## HfO2 (Pca21), N on O's site next to N on O's site, charge +1, spin 1/2, on the O site with 3 Hf at a mean 2.10 Å and the O site with 3 Hf at a mean 2.10 Å, about C1 symmetry, nucleus: O with 4 Hf at 2.10 to 2.31 Å, 2.52 Å from the atom with the most spin
HSE results
remark: the electron may be partly the host's own
local p-channel spin population (PAW-sphere projection): 0.005 electrons

## alpha-Al2O3 (R-3c), Ga on Al's site next to Mg on Al's site, charge +2, spin 3/2, about C1 symmetry, nucleus: O with 4 Al at 1.87 to 2.02 Å, 4.47 Å from the atom with the most spin
HSE results
local p-channel spin population (PAW-sphere projection): 0.113 electrons